TiRhPdCu in Pmmm by r2SCAN → mean interband ε″ (800–2500 nm) 25
Y3IrSi3 in C2/m by r2SCAN → mean interband ε″ (800–2500 nm) 27
Ag2InTeSe4 in I-4m2 by r2SCAN → mean interband ε″ (800–2500 nm) 19
MnFe2Ni in I4/mmm by r2SCAN → mean interband ε″ (800–2500 nm) 29
Ba2ZnGa3Sn4 in P-4m2 by r2SCAN → mean interband ε″ (800–2500 nm) 23
TiGeAs in P4/nmm by r2SCAN → mean interband ε″ (800–2500 nm) 17
Mg3Pd in P63/mmc by r2SCAN → mean interband ε″ (800–2500 nm) 23
Ba3Pd8Bi in R3m by r2SCAN → mean interband ε″ (800–2500 nm) 24
Sc5ZrP6 in C2/m by r2SCAN → mean interband ε″ (800–2500 nm) 6.8
Ba2MgIn2Sb4 in C2/m by r2SCAN+rVV10 → mean interband ε″ (800–2500 nm) 7.4
Sc3IrC4 in C2/m by r2SCAN → mean interband ε″ (800–2500 nm) 17
Ho3Rh3Ga8 in Immm by r2SCAN → mean interband ε″ (800–2500 nm) 35
Zr2NiGeSi in C2/m by r2SCAN → mean interband ε″ (800–2500 nm) 29
YRhIn in P-62m by r2SCAN → mean interband ε″ (800–2500 nm) 45
Ca2Ga5Ge in Cmcm by r2SCAN → mean interband ε″ (800–2500 nm) 35
Au8GaSi2 in C2/m by r2SCAN → mean interband ε″ (800–2500 nm) 70
LaIr6Ge4 in P-6m2 by r2SCAN → mean interband ε″ (800–2500 nm) 28
HfTa2Pd9 in I4/mmm by r2SCAN → mean interband ε″ (800–2500 nm) 14
Mg14AgSn in P4/mmm by r2SCAN → mean interband ε″ (800–2500 nm) 69
Lu2Ir3Si5 in Ibam by r2SCAN → mean interband ε″ (800–2500 nm) 32
Sc2MgCBi in P4/mmm by r2SCAN → mean interband ε″ (800–2500 nm) 14
IrZn2 in Pnma by r2SCAN → mean interband ε″ (800–2500 nm) 25
VRh4Zn2Ga in P4/mmm by r2SCAN → mean interband ε″ (800–2500 nm) 27
ZrNbAl2 in Pnma by r2SCAN → mean interband ε″ (800–2500 nm) 37
Hf2CuGa3 in Cm by r2SCAN → mean interband ε″ (800–2500 nm) 31
EuRuRhGe2 in I-4m2 by r2SCAN → mean interband ε″ (800–2500 nm) 24
SrIrIn in C2/m by r2SCAN → mean interband ε″ (800–2500 nm) 20
PtSnSb in P2/m by r2SCAN → mean interband ε″ (800–2500 nm) 26
CeBeH5 in Imm2 by r2SCAN → mean interband ε″ (800–2500 nm) 3.7
Sc2AuGa2 in P4/mbm by r2SCAN → mean interband ε″ (800–2500 nm) 30
Pd8TeSe2 in C2/m by r2SCAN → mean interband ε″ (800–2500 nm) 38
Sr2PtAgSn2 in Pmc21 by r2SCAN → mean interband ε″ (800–2500 nm) 27